Simulation summary

Crystal	System	Theory	Remark	Transition-state energy (relative to the free gas and the empty glass) [eV]	Activation barrier (from the molecule's lowest state beside the bond) [eV]
non-crystalline SiBCN with 8 atom % H (represented by Si<sub>28</sub>B<sub>24</sub>N<sub>54</sub>C<sub>8</sub>H<sub>10</sub>)	reaction Si-N + HBr → Si-Br + H-N of one molecule with one Si-N bond, one representative 1.67 Å bond, attacked Si coordinated by 3 N and 1 C, leaving N by 3 Si at 124° and 140° to that bond	rev-vdW-DF2 on r²SCAN+rVV10 geometries	barely checked against measurements; the glass is a bond-switching model; other bonds change too; this glass's gap and easiest reactions may be those of defects; probably about 0.2 eV too low, to judge by coupled cluster on molecules; the attacked bond doesn't fully break	6.38	0.20